Computed values

We ran r2SCAN on La2Pt4GaAl [P-3m1] and found that its interband ε2 (3 eV) is 12 and its interband ε2 (5 eV) is 6.9.
When WRhIr [P21/m] is calculated with r2SCAN, the interband ε2 (3 eV) is 33 and the interband ε2 (5 eV) is 13.
We ran r2SCAN on Sr3Ir2Ga4 [C2/m] and found that its interband ε2 (0.5 eV) is 55, its interband ε2 (0.75 eV) is 33, its interband ε2 (1 eV) is 28, its interband ε2 (1.25 eV) is 23, its interband ε2 (1.5 eV) is 19 and its interband ε2 (2 eV) is 18.
When SrSnSb [P4/nmm] is calculated with r2SCAN+rVV10, the interband ε2 (3 eV) is 9.7 and the interband ε2 (5 eV) is 6.3.
We ran r2SCAN on CoAl2 [P-62m] and found that its interband ε2 (0.5 eV) is 74, its interband ε2 (0.75 eV) is 39, its interband ε2 (1 eV) is 23, its interband ε2 (1.25 eV) is 19, its interband ε2 (1.5 eV) is 16 and its interband ε2 (2 eV) is 15.
When La2Rh2Ir3B4 [Fmmm] is calculated with r2SCAN, the interband ε2 (0.5 eV) is 15, the interband ε2 (0.75 eV) is 13, the interband ε2 (1 eV) is 14, the interband ε2 (1.25 eV) is 30, the interband ε2 (1.5 eV) is 25 and the interband ε2 (2 eV) is 23.
We ran r2SCAN on TaPd9Sn2 [P4/mmm] and found that its interband ε2 (0.5 eV) is 34, its interband ε2 (0.75 eV) is 47, its interband ε2 (1 eV) is 34, its interband ε2 (1.25 eV) is 42, its interband ε2 (1.5 eV) is 52 and its interband ε2 (2 eV) is 34.
When Sr7Pd2Ag2 [Imm2] is calculated with r2SCAN, the interband ε2 (0.5 eV) is 45, the interband ε2 (0.75 eV) is 36, the interband ε2 (1 eV) is 33, the interband ε2 (1.25 eV) is 27, the interband ε2 (1.5 eV) is 17 and the interband ε2 (2 eV) is 7.4.
We ran r2SCAN on Au6ZnIn [P4/mmm] and found that its interband ε2 (3 eV) is 8.6 and its interband ε2 (5 eV) is 4.9.
When HfNb2Ga [Cmcm] is calculated with r2SCAN, the interband ε2 (3 eV) is 14 and the interband ε2 (5 eV) is 12.
We ran r2SCAN on ScAl3 [I4/mmm] and found that its interband ε2 (0.5 eV) is 62, its interband ε2 (0.75 eV) is 40, its interband ε2 (1 eV) is 29, its interband ε2 (1.25 eV) is 24, its interband ε2 (1.5 eV) is 23 and its interband ε2 (2 eV) is 31.
When Y3RhPt2Zn2In [Amm2] is calculated with r2SCAN, the interband ε2 (3 eV) is 13 and the interband ε2 (5 eV) is 7.3.
When Sc4AsTe2S [P2/m] is calculated with r2SCAN, the interband ε2 (0.5 eV) is 42, the interband ε2 (0.75 eV) is 12, the interband ε2 (1 eV) is 5.7, the interband ε2 (1.25 eV) is 6.1, the interband ε2 (1.5 eV) is 11 and the interband ε2 (2 eV) is 9.4.
When MgNbNiIr [F-43m] is calculated with r2SCAN, the interband ε2 (0.5 eV) is 57, the interband ε2 (0.75 eV) is 80, the interband ε2 (1 eV) is 58, the interband ε2 (1.25 eV) is 22, the interband ε2 (1.5 eV) is 22 and the interband ε2 (2 eV) is 24.
When Sc4Pd2AuZn [R-3m] is calculated with r2SCAN, the interband ε2 (3 eV) is 6.9 and the interband ε2 (5 eV) is 10.
When Zr2MoRh [Fm-3m] is calculated with r2SCAN, the interband ε2 (3 eV) is 27 and the interband ε2 (5 eV) is 12.
When Sc2ZrIr9 [P4/mmm] is calculated with r2SCAN, the interband ε2 (3 eV) is 18 and the interband ε2 (5 eV) is 12.
When Mn5SiP2 [Immm] is calculated with r2SCAN, the interband ε2 (3 eV) is 12 and the interband ε2 (5 eV) is 8.5.
We ran r2SCAN on CaPd2As2 [I4/mmm] and found that its interband ε2 (3 eV) is 10 and its interband ε2 (5 eV) is 6.2.
When TaCoGa2 [P4/mmm] is calculated with r2SCAN, the interband ε2 (0.5 eV) is 43, the interband ε2 (0.75 eV) is 47, the interband ε2 (1 eV) is 45, the interband ε2 (1.25 eV) is 31, the interband ε2 (1.5 eV) is 26 and the interband ε2 (2 eV) is 20.
We ran r2SCAN on Sc8CAs3Te4 [R-3m] and found that its interband ε2 (3 eV) is 11 and its interband ε2 (5 eV) is 9.3.
We ran r2SCAN+rVV10 on AgPtTe4 [C2/m] and found that its interband ε2 (0.5 eV) is 81, its interband ε2 (0.75 eV) is 60, its interband ε2 (1 eV) is 52, its interband ε2 (1.25 eV) is 51, its interband ε2 (1.5 eV) is 41 and its interband ε2 (2 eV) is 21.
We ran r2SCAN on Mg4Pt5Ga [P4/mmm] and found that its interband ε2 (3 eV) is 11 and its interband ε2 (5 eV) is 5.5.
When Zr3AuZn2 [P4/mmm] is calculated with r2SCAN, the interband ε2 (0.5 eV) is 51, the interband ε2 (0.75 eV) is 47, the interband ε2 (1 eV) is 34, the interband ε2 (1.25 eV) is 31, the interband ε2 (1.5 eV) is 23 and the interband ε2 (2 eV) is 23.
When Sr2PdCu3Sb4 [P-4m2] is calculated with r2SCAN, the interband ε2 (0.5 eV) is 77, the interband ε2 (0.75 eV) is 53, the interband ε2 (1 eV) is 21, the interband ε2 (1.25 eV) is 8.3, the interband ε2 (1.5 eV) is 5.8 and the interband ε2 (2 eV) is 5.4.
When ZrCu2Zn9 [I41/amd] is calculated with r2SCAN, the interband ε2 (3 eV) is 26 and the interband ε2 (5 eV) is 5.5.
When Sr2Cu2Au [C2/m] is calculated with r2SCAN, the interband ε2 (3 eV) is 6.5 and the interband ε2 (5 eV) is 2.7.
When Mg3ZnIn2 [Ibam] is calculated with r2SCAN, the interband ε2 (0.5 eV) is 51, the interband ε2 (0.75 eV) is 43, the interband ε2 (1 eV) is 34, the interband ε2 (1.25 eV) is 21, the interband ε2 (1.5 eV) is 44 and the interband ε2 (2 eV) is 40.
When Pt6InSb [P4/mmm] is calculated with r2SCAN, the interband ε2 (0.5 eV) is 15, the interband ε2 (0.75 eV) is 22, the interband ε2 (1 eV) is 22, the interband ε2 (1.25 eV) is 24, the interband ε2 (1.5 eV) is 35 and the interband ε2 (2 eV) is 38.
When Sc4GaAsSe2 [P2/m] is calculated with r2SCAN, the interband ε2 (0.5 eV) is 33, the interband ε2 (0.75 eV) is 29, the interband ε2 (1 eV) is 19, the interband ε2 (1.25 eV) is 15, the interband ε2 (1.5 eV) is 14 and the interband ε2 (2 eV) is 11.
We ran r2SCAN on Sc3P2Se [P-3m1] and found that its interband ε2 (0.5 eV) is 1.8, its interband ε2 (0.75 eV) is 24, its interband ε2 (1 eV) is 9.9, its interband ε2 (1.25 eV) is 4.4, its interband ε2 (1.5 eV) is 4.1 and its interband ε2 (2 eV) is 7.0.
When LuNi5 [P6/mmm] is calculated with r2SCAN, the interband ε2 (3 eV) is 12 and the interband ε2 (5 eV) is 6.6.